MgSiB4 (Cmmm) | PBEsol | heat of formation: 0.12 eV per atom
ordered Sc2Te0.75Se0.25 (Amm2) | LDA (remark: doubtful: it includes the strain energy of another functional's geometry) | heat of formation: -0.93 eV per atom
C5N4 (R3c) | HSE06+D3(BJ) | heat of formation: 0.74 eV per atom
CsRb2CdF5 (Immm) | r2SCAN | heat of formation: -2.80 eV per atom
RbHgCO3F (P-6m2) | r2SCAN | heat of formation: -1.58 eV per atom
ordered MgS0.375Se0.5Te0.125 (P4/mmm) | r2SCAN | heat of formation: -1.44 eV per atom
H4GeNBr3 (R3) | OFR2 (remark: doubtful: it includes the strain energy of another functional's geometry) | heat of formation: -0.63 eV per atom
ordered HgS0.25Se0.5Te0.25 (I-42m) | r2SCAN (remark: doubtful) | heat of formation: -0.20 eV per atom
MgPb4S3Se2 (R3m) | LDA (remark: doubtful: it includes the strain energy of another functional's geometry) | heat of formation: -0.52 eV per atom
TiWNiSi3 (Amm2) | MACE-MPA-0 (machine-learned potential) (remark: doubtful: it relaxed to a cell whose proportions differ from the given one's by over 8%) | heat of formation: -0.35 eV per atom
In4NP2As (I-42m) | optPBE-vdW (remark: doubtful: it includes the strain energy of another functional's geometry) | heat of formation: -0.07 eV per atom
HfInS2 (R-3m) | MS1 | heat of formation: -1.15 eV per atom